* CaPtCd (100) (Pnma): r2SCAN meta-GGA surface energy γ 0.96 J/m²